Computed values

Crystal, Symmetry, Theory, d ln M/d ln V, Modulus of hydrostatic compression [GPa]
O₄RuTa, #109, r2SCAN meta-GGA, 0.11, 253
Al₂Eu₃Ge₄, #12, r2SCAN meta-GGA, -0.01, 54.4